Computed values

uncovered cubic TaN(100) in a distorted form, MoO2Cl2 adsorbed on a full inhibitor layer of pyridine (bound by pyridine → C5H4N* + ½ H2; 5.2 per nm²), supercell area of 1.54 nm² by rev-vdW-DF2//r2SCAN+rVV10 (remark: not checked against measurements; the adsorbed precursor is ionized, so this holds only at about one per cell; the ideal slab's distortion is peculiar to this cell; the reference layer relaxed to a lower form) → molecular adsorption energy (negative if bound) -1.03 eV
clean TiN(100) surface, MoCl5 adsorbed on a full inhibitor layer of CF3C2H4SH (bound by CF3C2H4SH → C3H4SF3* + ½ H2; 5.6 per nm²), less one molecule per cell,, supercell area of 1.78 nm² by r2SCAN+rVV10 (remark: not checked against measurements; its electronic state is in doubt) → molecular adsorption energy (negative if bound) -0.59 eV
amorphous Al2O3 surface with an OH density of 7.2 nm⁻² and chemisorbed O-Mo(PhEt)(PhEt·H)* formed when Mo(PhEt)2 reacts at O-H* with H transferred to one ethylbenzene ligand, H2 adsorbed, supercell area of 2.22 nm² by optB88-vdW//r2SCAN+rVV10 (remark: not checked against measurements; one patch of a glass that a learned potential made; the slab has a lower form) → molecular adsorption energy (negative if bound) -0.08 eV
amorphous HfO2 with 6.7 OH per nm², (cyclopentadienyl)trimethoxohafnium adsorbed on a full inhibitor layer of acetic acid (bound by AcOH + OH* → C2H3O2* + H2O; 6.7 per nm²), less one molecule per cell,, 1.19 nm² cell by optB88-vdW//r2SCAN+rVV10 (remark: not checked against measurements; includes a rearrangement of the surface; one patch of a glass that a learned potential made) → molecular adsorption energy (negative if bound) -0.97 eV
W(110) + (2×1)-O(3-fold hollow) at θ = 1/2, tricarbonyl(trimethylenemethane)ruthenium adsorbed, supercell area of 1.13 nm² by rev-vdW-DF2//r2SCAN+rVV10 (remark: not checked against measurements; a bond of the adsorbed molecule is much longer than in the gas; a lower, reacted state exists) → molecular adsorption energy (negative if bound) -0.77 eV
Ru (0001), bare, triethylaluminium adsorbed on a full inhibitor layer of butanethiol (bound by BuSH → C4H9S* + ½ H2; 5.7 per nm²), supercell area of 1.57 nm² by r2SCAN+rVV10 (remark: not checked against measurements) → molecular adsorption energy (negative if bound) -0.55 eV
amorphous InGaZnO4 with 6.9 OH per nm², (cyclopentadienyl)tris(dimethylamido)hafnium adsorbed, 1.16 nm² cell by HSE06-D3(BJ)//r2SCAN+rVV10 (remark: not checked against measurements; one patch of a glass that a learned potential made; the slab has a lower form) → molecular adsorption energy (negative if bound) -2.48 eV
amorphous MoO3 with 4.1 OH per nm² (a model of molybdenum's native oxide), tetrakis(dimethylamido)hafnium adsorbed on a full inhibitor layer of butylphosphonic acid (bound by BuPO3H2 + OH* → PC4H10O3* + H2O; 3.4 per nm²), less one molecule per cell,, 1.46 nm² cell by rev-vdW-DF2//r2SCAN+rVV10 (remark: not checked against measurements; its electronic state is in doubt; may be too low, as electrons probably enter the slab's coarsely sampled conduction band; one patch of a glass that a learned potential made; the reference layer relaxed to a lower form) → molecular adsorption energy (negative if bound) -1.58 eV
a-SiO2 slab with 4.1 surface OH per nm², bis(1-dimethylamino-2-propoxo)nickel adsorbed on a full inhibitor layer of (dimethylamino)trimethylsilane (bound by SiMe3(NMe2) + H* → SiC3H9* + C2H7N; 2.8 per nm²), supercell area of 1.45 nm² by r2SCAN+rVV10 (remark: not checked against measurements; crowded by its periodic images; one patch of a glass that a learned potential made; the slab has a lower form) → molecular adsorption energy (negative if bound) -0.60 eV
amorphous Si3N4 with surface densities of 4.3 NH2 and 4.3 NH per nm², tetrakis(dimethylamido)hafnium adsorbed on a full inhibitor layer of benzoic acid (bound by PhCOOH + NH2* → C7H5O2* + NH3; 4.3 per nm²), less one molecule per cell,, supercell area of 1.16 nm² by ωB97M-V//r2SCAN+rVV10 (remark: not checked against measurements; one patch of a glass that a learned potential made; the slab has a lower form) → molecular adsorption energy (negative if bound) -0.82 eV
a-TiO2 slab with 4.1 surface OH per nm², bis(acetylacetonato)dicarbonylruthenium adsorbed, supercell area of 1.46 nm² by HSE06-D3(BJ)//r2SCAN+rVV10 (remark: not checked against measurements; a lower, reacted state exists; one patch of a glass that a learned potential made) → molecular adsorption energy (negative if bound) -1.46 eV
Mo(110), with half a layer of O in threefold hollows (2×1), HfCl4 adsorbed on a full inhibitor layer of (dimethylamino)trimethylsilane (bound by SiMe3(NMe2) → SiC3H9* + C2H6N*; 1.1 per nm²), 1.82 nm² cell by r2SCAN+rVV10 (remark: not checked against measurements) → molecular adsorption energy (negative if bound) -1.40 eV
bare Cu(111), Co(CO)3(NO) adsorbed on a full inhibitor layer of aniline (bound by aniline → C6H6N* + ½ H2; 5.4 per nm²), 1.48 nm² cell by r2SCAN+rVV10 (remark: not checked against measurements) → molecular adsorption energy (negative if bound) -0.29 eV
hydroxylated monoclinic ZrO2(-111), with 4.5 bridging OH per nm², tricarbonyl(trimethylenemethane)ruthenium adsorbed on a full inhibitor layer of ethanol (bound by EtOH + OH* → C2H5O* + H2O; 4.5 per nm²), less one molecule per cell,, 1.33 nm² cell by optB88-vdW//r2SCAN+rVV10 (remark: not checked against measurements) → molecular adsorption energy (negative if bound) -0.96 eV
AlN(0001), with NH2 on three in four of the top Al atoms and NH3 on the rest, carrying the product of N-H* + Ru(acac)3 → N-Ru(acac)2* + Hacac, H2 adsorbed, supercell area of 1.00 nm² by r2SCAN+rVV10 (remark: not checked against measurements; the polar slab has an unscreened field; the precursor's own reaction is doubtful) → molecular adsorption energy (negative if bound) -0.09 eV
Co (0001), bare, HfCl4 adsorbed on a full inhibitor layer of butylphosphonic acid (bound by BuPO3H2 → PC4H10O3* + ½ H2; 5.4 per nm²), supercell area of 1.47 nm² by r2SCAN+rVV10 (remark: not checked against measurements) → molecular adsorption energy (negative if bound) -0.35 eV
rutile SnO2(110) bearing 4.7 on-top (terminal) OH and 4.7 bridging OH per square nanometre, HfCl4 adsorbed on a full inhibitor layer of (dimethylamino)trimethylsilane (bound by SiMe3(NMe2) + H* → SiC3H9* + C2H7N; 2.3 per nm²), less one molecule per cell,, supercell area of 1.29 nm² by r2SCAN+rVV10 (remark: not checked against measurements; sensitive to the slab's thickness) → molecular adsorption energy (negative if bound) -1.86 eV
a-WO3:OH (4.1 nm⁻², W native-oxide model) after MoOCl4 chemisorption, O-H* + MoOCl4 → O-MoOCl3* + HCl, H2 adsorbed, supercell area of 1.46 nm² by ωB97M-V//r2SCAN+rVV10 (remark: not checked against measurements; one patch of a glass that a learned potential made; the precursor's own reaction is doubtful; the reference surface relaxed to a lower form) → molecular adsorption energy (negative if bound) -0.13 eV
Si(100)-(2×1), with one NH2 and one H on each dimer, and every NH2 on the same side of the row, MoOCl4 adsorbed, 1.18 nm² cell by HSE06-D3(BJ)//r2SCAN+rVV10 (remark: not checked against measurements; an electron probably moves on adsorption) → molecular adsorption energy (negative if bound) -1.72 eV
Pt (111), bare, MoCl5 adsorbed on a full inhibitor layer of butanethiol (bound by BuSH → C4H9S* + ½ H2; 5.4 per nm²), less one molecule per cell,, supercell area of 1.67 nm² by optB88-vdW//r2SCAN+rVV10 (remark: not checked against measurements; the inhibitors move aside, over an unknown barrier) → molecular adsorption energy (negative if bound) -1.49 eV
Rh (111), bare, tetrakis(dimethylamido)hafnium adsorbed on a full inhibitor layer of (dimethylamino)trimethylsilane (bound by SiMe3(NMe2) → SiC5H14N* + ½ H2; 2.0 per nm²), less one molecule per cell,, supercell area of 0.99 nm² by optB88-vdW//r2SCAN+rVV10 (remark: not checked against measurements; its electronic state is in doubt; r2SCAN+rVV10's magnetism here may be an artefact) → molecular adsorption energy (negative if bound) -1.34 eV